DFT results

LDA gives cubic SrVO3 [Pm-3m] (remark: doubtful: the k-mesh, or the interpolation on it, may be too coarse) a spin polarisation near the Fermi level of 10.37 % and a largest spin moment on one atom of 0.280 μB. r2SCAN predicts that ReCsCl6 [R-3m] (external pressure of 3 GPa) has a spin polarisation near the Fermi level of 100 % and a largest spin moment on one atom of 1.668 μB. PBEsol gives Ag2Co3Ti2 [R3m] (remark: doubtful: two programs disagree under PBEsol) a spin polarisation near the Fermi level of -25.21 %. PBEsol predicts that NiCoV2Si2 [P-4m2] (-0.5% (001) biaxial strain) (remark: doubtful) has a spin polarisation near the Fermi level of 19.02 %. PBEsol predicts that VLuF6 [Fm-3m] has a spin polarisation near the Fermi level of 100 % and a largest spin moment on one atom of 1.808 μB. MS1 gives TiNbCo5Ni [Pmm2] (on the lattice of TiNbCo5Al) a spin polarisation near the Fermi level of -79.87 % and a largest spin moment on one atom of 1.569 μB. r2SCAN predicts that ScCuRbF6 [P312] (using the RbCuAlF6 cell parameters) has a spin polarisation near the Fermi level of -100 % and a largest spin moment on one atom of 0.773 μB. PBEsol predicts that Co5Rh3 [Pmm2] has a spin polarisation near the Fermi level of 1.57 % and a largest spin moment on one atom of 1.770 μB. PBEsol gives CoAg3Ti3Al [C222] a spin polarisation near the Fermi level of 9.01 % and a largest spin moment on one atom of 0.659 μB. rMS-RPBEl predicts that C15 PuNi2 [Fd-3m] has a spin polarisation near the Fermi level of 81.90 % and a largest spin moment on one atom of 4.931 μB. rVV10 predicts that Fe4MnV5 [P4/mmm] (remark: doubtful) has a spin polarisation near the Fermi level of 59.20 %. mBEEF gives Rb2VBr5 [I4mm] (-2.4% uniaxial strain along [001], other dimensions held) a spin polarisation near the Fermi level of 100 % and a largest spin moment on one atom of 2.064 μB. HSE06 gives CrMg6 [Fm-3m] (remark: not the ground state; doubtful) a spin polarisation near the Fermi level of -27.08 %. HSE06 gives Pt7Co [Fm-3m] (-1% (001) biaxial strain) a spin polarisation near the Fermi level of -12.45 % and a largest spin moment on one atom of 2.514 μB. SOGGA11 predicts that Mn2Ni3 [R-3m] (-3.6% biaxial strain in the (10-10) plane, other dimensions held) has a spin polarisation near the Fermi level of -18.10 %. PBEsol predicts that D019 Fe3Ga [P63/mmc] (spins up-up-down) has a spin polarisation near the Fermi level of 5.18 % and an energy relative to the parallel start of 198.1 meV per Fe atom. r2SCAN predicts that FeCr3 [Cmcm] (-0.8% (001) biaxial strain) has a spin polarisation near the Fermi level of 37.25 %, a largest spin moment on one atom of 2.174 μB, an energy relative to the unstrained cell of 115.1 meV/atom and a mean in-plane stress, positive in tension of -3.217 GPa. r2SCAN predicts that Ga4Zr4TiHf [P4/m] has a spin polarisation near the Fermi level of -7.31 % and a largest spin moment on one atom of 1.308 μB. r2SCAN gives CdNiPt4 [P4/mmm] (remark: doubtful) a spin polarisation near the Fermi level of -29.07 %. PBEsol gives KPrS2 [R-3m] (+0.8% biaxial strain in the (0001) plane) a spin polarisation near the Fermi level of 100 % and a largest spin moment on one atom of 1.917 μB. LDA predicts that Pt4CoAl5 [P4/mmm] (remark: doubtful: the run may have ended in a false, metastable or unconverged electronic or spin state) has a spin polarisation near the Fermi level of -5.15 % and a largest spin moment on one atom of 0.378 μB. r2SCAN gives Al6MnCa [P4/mmm] (remark: doubtful) a spin polarisation near the Fermi level of -15.30 % and an orbital moment of the most magnetic element of 0.007 μB. r2SCAN predicts that NiK3O2 [P42/mnm] (-3% equibiaxial strain in (110), other strain components zero) has a spin polarisation near the Fermi level of -100 % and a largest spin moment on one atom of 0.787 μB. PBEsol gives VNaCs2I6 [P-3m1] ([1-100]–[0001] shear strain: +1.5%) a spin polarisation near the Fermi level of 100 %, a largest spin moment on one atom of 1.930 μB, an energy relative to the unstrained cell of 0.048 meV/atom and a shear stress of 0.024 GPa.